Computed values

[r2SCAN+rVV10] Fm-3m VN(100) on C2/c Y2GeO5(10-1): minimum interfacial distance = 1.98 angstrom, interface dipole barrier = -0.300 eV
[r2SCAN+rVV10] Fm-3m HfC(100) on I41/amd HfSiO4(110): minimum interfacial distance = 2.25 angstrom, interface dipole barrier = -0.464 eV
[r2SCAN+rVV10] WC-type MoP(0001) grown on rhombohedral NaErS2(10-14): minimum interfacial distance = 2.50 angstrom, interface dipole barrier = 1.25 eV
[r2SCAN+rVV10] Pm-3m TiRe(110) on I-42d AgInSe2(101), fit 2: minimum interfacial distance = 2.43 angstrom, interface dipole barrier = -0.0235 eV
[r2SCAN+rVV10] fcc Pt(100) grown on tetragonal AgInS2(110): minimum interfacial distance = 2.29 angstrom, interface dipole barrier = 0.704 eV
[r2SCAN+rVV10] Fm-3m Au(111) on P63/mmc AuSn(0001): minimum interfacial distance = 2.66 angstrom
[r2SCAN+rVV10] hexagonal NbB2(10-11) grown on tetragonal HgCdTe2(100) [zincblende (110)]: minimum interfacial distance = 2.26 angstrom, interface dipole barrier = 0.0236 eV
[r2SCAN+rVV10] Im-3m Nb(100) on Fm-3m BaSe(100): minimum interfacial distance = 2.80 angstrom, interface dipole barrier = 1.29 eV